First-principles data

AlRh (Pm-3m), randomly located aluminum vacancy defects (V_Al), mean over directions with stationary atoms, defect-to-lattice-site ratio 6.1:100, or 12% of the aluminum positions | PBEsol + Kubo-Greenwood (remark: not checked against measurements; over 15% unsure, as the sampled cells differ; the extrapolation to zero broadening is over 20% unsure) | ρ_res: 22.0 μΩ cm | concentration-normalised residual resistivity of the defects: 3.6 μΩ cm per % of sites
amorphous SiO2 with 4.1 Si-CH3 per nm², etch step (*O)3Si(CH3) + H2O(g) → (*O)2Si(CH3)(OH) + *OH (H2O breaking the Si-O back bond), at the Si that starts bonded to O at 1.61, O at 1.64, O at 1.66 and C at 1.84 Å, whose 1.66 Å bond breaks, 1.45 nm² cell | r2SCAN+rVV10 (remark: may include the release of crowding strain; one patch of a glass that a learned potential made; one site of one small amorphous model) | length of the new silicon–oxygen bond in the reaction product: 1.64 angstrom | length of the new oxygen–hydrogen bond in the reaction product: 0.97 angstrom